RuOs₃Te₄Se₄ [C2/m, #12] by TPSS (remark: doubtful: it includes the strain energy of another functional's geometry) => OsTeSe–RuTeSe mixing energy (P2/m endmembers as reference) -0.826 meV/atom